| Formula | Symmetry | Case | Method | Remark | Result |
|---|---|---|---|---|---|
| zincblende AsGa | F-43m, No. 216 | V(Ga), charge -3, atom: Ga with 4 As at 2.42 to 2.49 Å, 3.9 Å from the defect | r²SCAN | - | net Bader charge on Ga in the ground state 0.63 e; Δq_Bader(Ga) relative to the pristine bulk -0.04 e |
| amorphous InGaZnO4 with a low mass density of 4.75 g cm⁻³ | - | O atom (bonded to 2 In and 2 Zn; to 1 In and 2 Zn without the defect; 3.63 Å from the defect) at an O vacancy (charge 0; the missing O was bonded to 3 In; nearest metals In at 1.9 Å, In at 2.1 Å, In at 2.4 Å, Ga at 3.3 Å and Ga at 3.6 Å) | LAK on r2SCAN geometries | such values missed their lab check; a learned potential made the glass | NQCC C_Q for ¹⁷O -2.11 MHz |
| added Ni atom in a-SiCN:H (H content 39 at.%) | - | Fermi energy at midgap | DD-PBE0 on r2SCAN geometries | not checked against measurements; the glass is a bond-switching model | charge state with the lowest formation energy 0.00 e |
| SiO2/Si(001) | - | model's 5 Si atoms bonded to three Si and one O in the Si in a stack | PBEsol on HSE06 geometries | atoms' shifts narrowly missed their lab check; one small model of the interface; the frozen core made Si's shifts 12% too large in test molecules | average initial-state Si 2p core-level shift relative to the mean binding energy inside the silicon 0.38 eV; minimum initial-state Si 2p core-level shift relative to the mean line inside the Si 0.08 eV; maximum initial-state Si 2p core-level shift relative to the mean line inside the Si 0.70 eV |